amorphous multicomponent oxide with In, Ga and Zn cations in a mole ratio of 2:1:2, O atom (bonded to 3 In and 1 Ga at 2.00 to 2.37 Å), non-defective cell, melt-quench realization 7; r2SCAN with semicore states (remark: such values missed their lab check; a learned potential made the glass); ¹⁷O QCC (C_Q): 4.15 MHz
a-In-Ga-O (cation ratio In:Ga = 1:5), O atom (bonded to 3 Ga; 3.88 Å from the defect) at an O vacancy holding one H (charge +1; as H on metal; the missing O was bonded to 4 Ga; nearest metals Ga at 1.9 Å, Ga at 2.2 Å, Ga at 2.3 Å, Ga at 2.5 Å and Ga at 3.3 Å); HSE06 on r2SCAN geometries (remark: such values missed their lab check; a learned potential made the glass); ¹⁷O QCC (C_Q): 5.80 MHz
amorphous InGaZnO4, O atom (bonded to 2 In and 1 Ga; 3.54 Å from the defect) at an O vacancy holding one H (charge -1; as H on metal; the missing O was bonded to 2 Ga and 1 Zn; nearest metals Ga at 1.4 Å, Zn at 1.9 Å, Ga at 2.3 Å, Ga at 3.0 Å and Zn at 3.4 Å); LAK on r2SCAN geometries (remark: such values missed their lab check; a learned potential made the glass; it may ionize in a larger cell; metals trap two of the electrons, and in HSE06 such forms are almost never as stable as charge +1); ¹⁷O QCC (C_Q): 4.22 MHz
amorphous In-Ga-Zn oxide (In:Ga:Zn = 3:1:1), O atom (bonded to 2 In and 2 Zn; 2.90 Å from the defect) at an O vacancy (charge 0; the missing O was bonded to 2 In and 2 Zn; nearest metals Zn at 1.5 Å, In at 1.9 Å, In at 2.3 Å, Zn at 2.3 Å and Zn at 3.5 Å); HSE06 on r2SCAN geometries (remark: such values missed their lab check; a learned potential made the glass; it may ionize in a larger cell); ¹⁷O QCC (C_Q): 1.45 MHz
amorphous In2O3, O atom (bonded to 4 In at 2.10 to 2.39 Å), non-defective cell, melt-quench realization 5; r2SCAN with semicore states (remark: such values missed their lab check; a learned potential made the glass); ¹⁷O QCC (C_Q): 2.15 MHz
amorphous In-Ga oxide (In:Ga = 2:1), O atom (bonded to 3 In and 1 Ga at 1.97 to 2.20 Å), defect-free, quenched sample 8; r2SCAN with semicore states (remark: such values missed their lab check; a learned potential made the glass); ¹⁷O QCC (C_Q): 2.80 MHz
a-In-Ga-O (cation ratio In:Ga = 3:1), O atom (bonded to 2 In and 1 Ga; 3.78 Å from the defect) at an O vacancy holding two H (charge +2; as one H on metal and a hydroxyl; the missing O was bonded to 4 In; nearest metals In at 2.2 Å, In at 2.2 Å, In at 2.2 Å, In at 2.7 Å and In at 3.8 Å); HSE06 on r2SCAN geometries (remark: such values missed their lab check; a learned potential made the glass); ¹⁷O QCC (C_Q): 5.63 MHz
amorphous multicomponent oxide with In, Ga and Zn cations in a mole ratio of 5:1:6, O atom (bonded to 1 In, 1 Ga and 1 Zn; 3.14 Å from the defect) at an O vacancy (charge +2; the missing O was bonded to 2 In and 1 Ga; nearest metals Ga at 1.8 Å, In at 2.4 Å, In at 2.6 Å, Zn at 3.2 Å and In at 3.5 Å); HSE06 on r2SCAN geometries (remark: such values missed their lab check; a learned potential made the glass); ¹⁷O QCC (C_Q): 4.69 MHz
amorphous multicomponent oxide with In, Ga and Zn cations in a mole ratio of 1:3:2, O atom (bonded to 2 In, 1 Ga and 1 Zn; 3.69 Å from the defect) at an O vacancy (charge +2; the missing O was bonded to 1 In, 2 Ga and 1 Zn; nearest metals In at 2.1 Å, Zn at 2.3 Å, Ga at 2.4 Å, Ga at 2.4 Å and In at 2.8 Å); r²SCAN (remark: such values missed their lab check; a learned potential made the glass); ¹⁷O QCC (C_Q): 3.00 MHz; asymmetry η_Q of the quadrupole coupling tensor: 0.82
amorphous multicomponent oxide with In, Ga and Zn cations in a mole ratio of 2:3:1, O atom (bonded to 2 In and 1 Ga; 2.72 Å from the defect) at an O vacancy (charge 0; the missing O was bonded to 2 In, 1 Ga and 1 Zn; nearest metals Zn at 1.4 Å, In at 1.8 Å, In at 2.3 Å, Ga at 2.7 Å and Ga at 3.8 Å); LAK on r2SCAN geometries (remark: such values missed their lab check; a learned potential made the glass); ¹⁷O QCC (C_Q): 3.78 MHz
a-Ga-Zn-O (cation ratio Ga:Zn = 2:1), O atom (bonded to 2 Ga and 1 Zn; 2.53 Å from the defect) at interstitial H (charge -1; as a hydroxyl; nearest metals Ga at 2.4 Å, Zn at 2.4 Å, Zn at 2.5 Å, Ga at 3.0 Å and Ga at 3.4 Å); r²SCAN (remark: such values missed their lab check; a learned potential made the glass; metals trap two of the electrons; includes a lasting rearrangement of the glass); ¹⁷O QCC (C_Q): 3.22 MHz; asymmetry η_Q of the quadrupole coupling tensor: 0.37
amorphous In-Ga-Zn oxide (In:Ga:Zn = 10:1:1), O atom (bonded to 3 In and 1 Ga; 2.62 Å from the defect) at an O vacancy holding two H (charge 0; as two H on metals; the missing O was bonded to 3 In and 1 Ga; nearest metals Ga at 1.8 Å, In at 2.3 Å, In at 2.4 Å, In at 2.5 Å and In at 3.6 Å); HSE06 on r2SCAN geometries (remark: such values missed their lab check; a learned potential made the glass; includes a lasting rearrangement of the glass); ¹⁷O QCC (C_Q): -1.79 MHz
a-In-Zn-O (cation ratio In:Zn = 2:1), O atom (bonded to 3 In at 2.08 to 2.16 Å), non-defective cell, melt-quench realization 4; LAK on r2SCAN geometries (remark: such values missed their lab check; a learned potential made the glass); ¹⁷O QCC (C_Q): 4.60 MHz
amorphous multicomponent oxide with In, Ga and Zn cations in a mole ratio of 2:1:1, O atom (bonded to 1 In and 2 Ga; 2.88 Å from the defect) at an O vacancy holding one H (charge -1; as H on metal; the missing O was bonded to 1 In, 1 Ga and 1 Zn; nearest metals Ga at 1.5 Å, In at 1.8 Å, Zn at 2.1 Å, In at 3.6 Å and In at 3.6 Å); r²SCAN (remark: such values missed their lab check; a learned potential made the glass; it may ionize in a larger cell; metals trap two of the electrons, and in HSE06 such forms are almost never as stable as charge +1); ¹⁷O QCC (C_Q): 5.16 MHz; asymmetry η_Q of the quadrupole coupling tensor: 0.40
amorphous multicomponent oxide with In, Ga and Zn cations in a mole ratio of 1:4:1, O atom (bonded to 1 In and 2 Ga at 1.84 to 2.20 Å), non-defective cell, melt-quench realization 7; LAK on r2SCAN geometries (remark: such values missed their lab check; a learned potential made the glass); ¹⁷O QCC (C_Q): 4.95 MHz
amorphous In-Ga-Zn oxide (In:Ga:Zn = 1:1:4), O atom (bonded to 1 In, 1 Ga and 1 Zn; 2.93 Å from the defect) at interstitial H (charge -1; as a hydroxyl; nearest metals Ga at 2.5 Å, Zn at 2.6 Å, Zn at 2.6 Å, Zn at 2.9 Å and Ga at 2.9 Å); LAK on r2SCAN geometries (remark: such values missed their lab check; a learned potential made the glass; it may ionize in a larger cell; metals trap two of the electrons, and in HSE06 such forms are almost never as stable as charge +1); ¹⁷O QCC (C_Q): 5.06 MHz